Compound; Symmetry; Case; Method; Mean distance to the nearest neighbour [Å]; Height between the outermost atoms [Å]; Lattice constant a [Å]; Lattice constant b [Å]
In₃SSe₂; Cm; nanosheet, 1 ML; PBE+D3(BJ); 2.600; 5.444; 3.979; 20.63